DFT results

- orthorhombic Co2PtNiAlSi [I2_12_12_1], -1.5% biaxial strain in the (100) plane: AM05 DOS near E_F (about ±0.4 eV) 0.990 states/eV per atom
- IrInO4 [P21/c]: GGA-PBEsol DOS near E_F (about ±0.4 eV) 0.529 states/eV per atom
- monoclinic ordered LaLuP0.5Sb0.5Bi [P2/m]: rev-vdW-DF2 DOS near E_F (about ±0.4 eV) 0.223 states/eV per atom
- orthorhombic MgTiZrPd [Cmm2]: WC DOS near E_F (about ±0.4 eV) 0.709 states/eV per atom
- HfTi3S3Se5 [Pm]: vdW-DF3-opt1 DOS near E_F (about ±0.4 eV) 0.282 states/eV per atom
- orthorhombic Ni6SnPb [Cmmm]: AM05 DOS near E_F (about ±0.4 eV) 0.923 states/eV per atom, alloy formation enthalpy from the I4/mmm parent compounds Ni3Sn and Ni3Pb 2.061 meV/atom
- trigonal VW3Se7Te [P3m1]: rVV10 DOS near E_F (about ±0.4 eV) 0.228 states/eV per atom, spin polarization near the Fermi level -21.05 %, Voigt–Reuss–Hill shear modulus 30.55 GPa, Young's modulus (Voigt–Reuss–Hill average) 75.72 GPa, stiffness matrix element C11 158.0 GPa, stiffness matrix element C12 36.96 GPa
- Nb3Ir [Pm-3n]: WC DOS near E_F (about ±0.4 eV) 0.768 states/eV per atom
- orthorhombic Fe2BiSbO8 [Immm]: GGA-PBEsol (remark: not the ground state) DOS near E_F (about ±0.4 eV) 0.460 states/eV per atom, spin polarization near the Fermi level -45.05 %, maximum local spin moment 1.960 μB
- monoclinic Au6P3Te2Se [Cm]: GGA-PBEsol DOS near E_F (about ±0.4 eV) 0.401 states/eV per atom
- tetragonal NbRu2In [I4/mmm]: r²SCAN DOS near E_F (about ±0.4 eV) 0.232 states/eV per atom, ω_max(Γ) of the simulation cell 235.8 cm⁻¹
- tetragonal Sc6CuAuIn4 [I4/mmm], +3% biaxial strain in the (001) plane: GGA-PBEsol DOS near E_F (about ±0.4 eV) 0.799 states/eV per atom, strain energy 6.156 meV/atom, half-trace of the in-plane stress tensor (compression negative) 1.456 GPa
- TaNb2N3 [P31m]: rev-vdW-DF2 DOS near E_F (about ±0.4 eV) 0.333 states/eV per atom
- CuAu-I-type MnPd, +2% uniaxial strain along [001]: r²SCAN DOS near E_F (about ±0.4 eV) 0.333 states/eV per atom, ω_max(Γ) of the simulation cell 208.7 cm⁻¹, maximum local spin moment 4.244 μB, strain energy 1.497 meV/atom, axial stress under uniaxial loading (tensile positive) 1.534 GPa [measured: unstrained MnPd (CuAuI type, P4/mmm): ordered moment = 4.4 μB (for Mn, 298 K, neutron diffraction)]
- tetragonal ordered Mg0.25Zn0.75ZrRh [I4mm]: MS0 DOS near E_F (about ±0.4 eV) 0.635 states/eV per atom
- tetragonal Sc3Ru2Tl [P4/mmm]: r²SCAN DOS near E_F (about ±0.4 eV) 0.424 states/eV per atom
- MgZnZr6O2 [Fm-3m]: BEEF-vdW DOS near E_F (about ±0.4 eV) 0.974 states/eV per atom, Voigt–Reuss–Hill shear modulus 14.21 GPa, Young's modulus (Voigt–Reuss–Hill average) 41.02 GPa, ω_max(Γ) of the simulation cell 471.2 cm⁻¹, ν_H 0.444, polycrystalline P-wave velocity 4.780 km/s
- trigonal TiMo3S5Se3 [P3m1]: optB86b-vdW DOS near E_F (about ±0.4 eV) 0.527 states/eV per atom
- monoclinic Pb6S5 [C2/m]: mBEEF DOS near E_F (about ±0.4 eV) 0.135 states/eV per atom
- cubic Sc3SnO [Pm-3m]: r²SCAN DOS near E_F (about ±0.4 eV) 0.940 states/eV per atom
- trigonal TaSi5C6 [P3m1]: GFN1-xTB (tight binding) DOS near E_F (about ±0.4 eV) 0.242 states/eV per atom
- Sc3Ir3Rh3AlGa2 [Imm2]: AM05 DOS near E_F (about ±0.4 eV) 0.248 states/eV per atom
- trigonal Hf2Ti4CN5 [P3m1]: r2SCAN+rVV10 DOS near E_F (about ±0.4 eV) 0.350 states/eV per atom
- monoclinic La3Y3Bi3Te2Se [Cm]: HISS DOS near E_F (about ±0.4 eV) 0.377 states/eV per atom